Calculations on the reaction [Ir(NH3)4(H2O)2]³⁺ + NH3 ⇌ [Ir(NH3)5(H2O)]³⁺ + H2O in aqueous solution with ωB97M-V/SMD//B3LYP-D4 with 12 explicit outer waters plus a DLPNO-CCSD(T) correction found without them (remark: the same calculation in ωB97M-V/SMD missed its lab check; the method's mean absolute error on like measurements is 2.3 log units) yield a log stability constant (log₁₀ K) at 25 °C of 11.6.